Simulation summary

hybrid DFT (HSE06) predicts that CaMg2S3(11-20) in P-3m1 (film thickness 9.4 Å) has an ionization energy of 5.27 eV. r²SCAN+rVV10 predicts that S substituting for As (next to 3 Al and 1 In) in In2Al2P3As in R3m (1 in 6) has a calculated largest gap near EF of 0.943 eV and a calculated HOMO-LUMO gap of 0.000 eV. hybrid DFT (HSE06) gives the (10-10) surface of Mg2MnPd3 in P-3m1 (3.8 Å film) (remark: not the ground state) an E_vac − EF of 3.93 eV. hybrid DFT (HSE06) predicts that PbRh6Sn in Cmmm has a bulk modulus B of 220 GPa. DFT (r2SCAN) gives Sb incorporated on the Si sublattice (Sb_Si) (next to 4 Hf and 4 Si) in hafnium disilicide in C2/c (1/20 substitution) a unit-cell edge length a of 3.688 Å, a lattice constant b of 14.69 Å, a lattice parameter c of 3.661 Å, an average distance from the dopant site to its 8 nearest neighbors of 2.795 Å and a lattice volume change on a per-atom basis of 2.096 %. DFT (r2SCAN) predicts that HgS3Sn2(100) in I4/mmm (film thickness 3.9 Å) has a calculated lowest direct bandgap of 1.673 eV. DFT (r2SCAN) gives a neutral Al interstitial in MgPtAl in Pnma (24-atom cell) a maximum displacement of a host atom from its unrelaxed position of 0.757 Å. DFT (PBEsol) gives HfZr5VSb2 in Amm2 a density ρ of 8.170 g/cm3, a mean nearest-neighbour distance of 2.822 Å, a unit-cell edge length a of 3.670 Å, a lattice constant b of 13.40 Å, a lattice parameter c of 7.679 Å and a mean separation ⟨d⟩ between zirconium and its 2 closest neighbors of 2.772 Å. DFT (r2SCAN) predicts that BiLa4Te7 in P-4m2 has a unit-cell edge length a of 4.549 Å and a lattice parameter c of 18.86 Å. hybrid DFT (HSE06) predicts that Hg6MgTe7 in Cm has a calculated HOMO-LUMO gap of 0.147 eV. DFT (r2SCAN) gives Mg incorporated on the Au sublattice (Mg_Au) in AuKSe in Cmcm (1/8 substitution) (remark: doubtful: a missing or small moment may come from starting with too little spin, or none) an energy of substitution of 0.05 eV. r²SCAN+SOC gives W incorporated on the Zr sublattice (W_Zr) (next to 4 Au, 4 In and 4 Zr) in Au2InZr3 in P4/mmm (1/12 substitution) (remark: doubtful: it includes the strain energy of another functional's geometry) an energy of substitution of 2.37 eV. hybrid DFT (HSE06) predicts that a neutral Ag vacancy in Pd5Ag2Bi in C2/m (32-atom cell) has a N(E) within ~0.4 eV of EF of 0.272 states/eV per atom. DFT (r2SCAN) predicts that MnPd8(110) in I4/mmm (film thickness 11.6 Å) (remark: doubtful: it includes the strain energy of another functional's geometry) has an E_surf of 1.66 J/m2. DFT (r2SCAN) gives a neutral vacant Rh site (Va_Rh) (site 5 of 5) in Rh5W in Amm2 (36-atom supercell) an average outward displacement of the defect's nearest neighbors of -0.021 Å and a maximum displacement of a host atom from its unrelaxed position of 0.046 Å. DFT (r2SCAN) predicts that Ag incorporated on the Cu sublattice (Ag_Cu) (site 4 of 4) in Al4Cu4Mo3 in Cm (1/12 substitution) has a N(E) within ~0.4 eV of EF of 0.486 states/eV per atom. SCAN+rVV10 gives a neutral Zr-on-Nb antisite (Zr_Nb) (site 2 of 2) in N3Nb2Zr in R32 (48-atom supercell, referenced to the pure elements) (remark: doubtful: it includes the strain energy of another functional's geometry) a ΔEf of -1.16 eV. DFT (LDA) predicts that AlGa3I4S4 in Cm has an electron effective mass of 0.32 m_0. HSEsol gives Al3NiY(001) in Pnma (film thickness 10.6 Å) an E_vac − EF of 2.95 eV. OFR2 gives Co2Sn3(0001) in P63/mmc (film thickness 18.9 Å) an E_vac − EF of 4.20 eV. r²SCAN+SOC gives Sb incorporated on the Al sublattice (Sb_Al) (next to 3 C) in Al8C3N4 in R-3m (1/24 substitution) (remark: doubtful: it includes the strain energy of another functional's geometry) an energy of substitution of 4.26 eV. r²SCAN+rVV10 gives Ni4Rh3(001) in I4/mmm (film thickness 12.2 Å) an E_vac − EF of 5.15 eV. hybrid DFT (HSE06) gives KRb3Al4As4O2 in P1 a density ρ of 3.625 g/cm3, a mean nearest-neighbour distance of 2.381 Å, a unit-cell edge length a of 6.176 Å, a lattice constant b of 7.645 Å, a lattice parameter c of 8.062 Å and a mean separation ⟨d⟩ between rubidium and its 12 closest neighbors of 3.536 Å. DFT (PBEsol) gives Co incorporated on the Pt sublattice (Co_Pt) in A15 PtTi3 (1/8 substitution) a N(E) within ~0.4 eV of EF of 1.249 states/eV per atom. DFT (PBEsol) predicts that neutral H in an interstitial position (H_i) in potassium dichloroiodate in R-3m (28-atom supercell, referenced to the pure elements) has a ΔEf of 0.37 eV. DFT (PBEsol) predicts that Ge incorporated on the Al sublattice (Ge_Al) (12-fold site) in Al16Ni7Ti6 in Fm-3m (1/16 substitution) has an energy of substitution of -0.06 eV. hybrid DFT (HSE06) predicts that CuGaNSr(100) in P4/nmm (film thickness 11.2 Å) has a calculated energy gap of 0.00 eV. PET-OMat-S (machine-learned potential) gives As4GaIn4N(100) in I-4 (film thickness 18.2 Å) an E_surf of 0.72 J/m2. BLYP predicts that a neutral H self-interstitial (H_i) in AlHO5S in C2/c (32-atom supercell, referenced to the pure elements) (remark: doubtful: it includes the strain energy of another functional's geometry) has a ΔEf of 4.53 eV. hybrid DFT (HSE06) predicts that SrCaPtAl in R3m has a calculated energy gap of 0.00 eV. SCAN gives AlGa3PAs2Sb in P1 (remark: doubtful: it includes the strain energy of another functional's geometry) a Ga4PAs2Sb–Al4PAs2Sb mixing energy (I-4 endmembers as reference) of 2.974 meV/atom. r²SCAN+SOC gives Cl3Li2Tl(010) in Immm (film thickness 5.1 Å) an electron affinity (EA) of 2.69 eV.